Simulation summary

| crystal | case | method | remark | result |
|---|---|---|---|---|
| gaseous Hf(GeH3)(NMe2)3 | name: tris(dimethylamido)(germyl)hafnium | B2GP-PLYP-D3(BJ)//ωB97X-D3(BJ) | not checked against measurements; the ion is at best metastable | anion vertical detachment energy 0.45 eV |
| gaseous Ga(OH)(Me-amd)2 | name: bis(N,N'-dimethylacetamidinato)(hydroxo)gallium | B2GP-PLYP-D3(BJ)//ωB97X-D3(BJ) | not checked against measurements; the ion is at best metastable | anion vertical detachment energy (the anion is rearranged) 2.40 eV |
| gaseous CoCp(NH3) | name: ammine(cyclopentadienyl)cobalt | CCSD(T)//ωB97X-D3(BJ) | not checked against measurements; a structure keeps a stray imaginary mode; the ion is at best metastable | anion vertical detachment energy (the anion is in loosely held pieces) 1.28 eV |
| gaseous CrO2(NEtMe)2 | name: bis(ethylmethylamido)dioxochromium | B2GP-PLYP-D3(BJ)//ωB97X-D3(BJ) | not checked against measurements; the double hybrid and the other functionals disagree; spin-contaminated; an electronic state is unsure | anion vertical detachment energy 3.87 eV |
| gaseous Ru(dmae) | name: (2-dimethylaminoethoxo)ruthenium | CCSD(T)//ωB97X-D3(BJ) | not checked against measurements; not a one-electron transition, so may not be a spectrum's first strong band | anion vertical detachment energy 0.77 eV |
| gaseous Si(iBu)F3 | name: trifluoro(isobutyl)silane | CCSD(T)//ωB97X-D3(BJ) | not checked against measurements; the ion is at best metastable | anion vertical detachment energy 1.65 eV |